DFT results

When monoclinic Hf4S5 (Cm) is calculated with r2SCAN+rVV10, the formation energy per atom is -1.8 eV/atom.